gaseous Mg2(C8H11N2)2(tBu)2 (C8H11N2 has SMILES CC(C)N=Cc1ccc[n-]1), from the crystal with space group P-1, 1 formula unit per primitive cell | rev-vdW-DF2 | molecular dipole moment 0.00 D | lowest harmonic frequency ω_min 20 cm^-1 | mean Mg-N bond length 2.173 Å | mean Mg-C bond length 2.137 Å | mean bridged Mg-Mg distance 2.995 Å
gaseous MoCl(NCMe)2, name: bis(acetonitrile)chloromolybdenum | ωB97M-V without VV10//ωB97X-D3(BJ) | molecular dipole moment 4.55 D